When wurtzite HgSe (P63mc) is calculated with OFR2, the E − E_rocksalt is -88.71 meV/atom. When wurtzite ZnSe (P63mc) is calculated with hybrid DFT (HSE06) (remark: doubtful: it includes the strain energy of another functional's geometry), the E − E_rocksalt is -326.1 meV/atom.